harmonic transition-state theory on r2SCAN+rVV10//rev-vdW-DF2 predicts that SiHCH3(a) → SiCH3(a) + H(a) on the Ru(0001) facet (remark: the same calculation in rev-vdW-DF2 missed its lab check on barriers; a bond is so stretched that an adsorbate may be little more than its pieces) has a lg(k_fwd/s⁻¹) at 200 °C of 11.8, a lg(k_fwd/s⁻¹) at 300 °C of 12.1 and a lg(k_fwd/s⁻¹) at 400 °C of 12.3.

harmonic transition-state theory on r2SCAN+rVV10//rev-vdW-DF2 gives the reaction Al(CH3)2* + MoF5* → Al(CH3)2F* + MoF4* on Mo(110) (remark: the same calculation in rev-vdW-DF2 missed its lab check on barriers; only an estimate, as no saddle converged) a base-10 logarithm of the per-site forward rate constant in s⁻¹ at 200 °C and unit coverages of 12.6, a base-10 logarithm of the per-site forward rate constant in s⁻¹ at 300 °C and unit coverages of 12.5 and a base-10 logarithm of the per-site forward rate constant in s⁻¹ at 400 °C and unit coverages of 12.5.